First-principles data

compound, symmetry, method, formation energy [eV/atom]
cubic Mg8NiRh12CuAs12, Pm-3m, DFT-r2SCAN, -0.63